Calculated properties

Task: estimate the r²SCAN result for a boron-on-beryllium substitution (site 1 of 3) in Zn3Be3SeTe5 (space group P3m1) (1 out of 9) (remark: doubtful).
Answer: net spin magnetic moment per cell 0.249 Bohr magnetons and maximum site-projected spin moment 0.058 Bohr magnetons

Q: What does HSE06 give for the (001) surface of AuSn4Sb (space group C2/c) (5.9 Å film)?
A: The E_vac − E_F is 4.34 eV.

Task: estimate the LDA result for a copper-on-tin substitution in SnGeTe3 (space group Ima2) (1 out of 6).
Answer: near-Fermi-level density of states (DOS, window half-width ≈ 0.4 eV) 0.355 states/eV per atom

Q: What does r2SCAN0 give for a neutral Sn vacancy (site 1 of 2) in TiSnS4 (space group P3m1) (36-atom cell) (remark: doubtful: a hybrid seldom loses a moment, so this one has probably kept a false state from its start)?
A: The calculated largest energy gap near the Fermi level is 0.219 eV, the calculated energy gap between occupied and unoccupied states is 0.000 eV, the net spin magnetic moment per cell is 0.000 Bohr magnetons and the maximum site-projected spin moment is 0.000 Bohr magnetons.

Q: What does r²SCAN give for Al3Mo2V2 (space group R-3m)?
A: The cell parameter a is 4.340 angstrom and the unit cell dimension c is 18.60 angstrom.

Q: What does vdW-DF3-opt1 give for BiTi2Hf2Sb (space group I4mm)?
A: The near-Fermi-level density of states (DOS, window half-width ≈ 0.2 eV) is 0.638 states/eV per atom.

Task: estimate the r²SCAN result for Hf substituting for Ti in Zr2TiGa2 (space group C2/m) (1 in 7).
Answer: cell parameter a 6.995 angstrom, b lattice parameter 8.387 angstrom, unit cell dimension c 3.950 angstrom, average nearest-neighbor distance at the 4-coordinate dopant site 2.631 angstrom and relative variation of the volume per atom 0.829 %

Task: estimate the PBEsol result for a neutral Ga-on-Sc antisite in Y2ScGa6 (space group P-31m) (54-atom cell).
Answer: near-Fermi-level density of states (DOS, window half-width ≈ 0.4 eV) 0.447 states/eV per atom

Task: estimate the r²SCAN result for AuMgCa4 (space group F-43m).
Answer: cell parameter a 14.63 angstrom

Task: estimate the HSE06 result for CdPb2SeTe2(110) surface (space group C2/m) (8.3 Å slab).
Answer: ionization energy 5.09 eV

Task: estimate the PBEsol result for a carbon-on-oxygen substitution in In2Y4O (space group P21/m) (1 out of 4).
Answer: substitution energy E_sub 6.27 eV

Task: estimate the HSE06 result for ZrTi5 (space group P-62m).
Answer: near-Fermi-level density of states (DOS, window half-width ≈ 0.2 eV) 0.566 states/eV per atom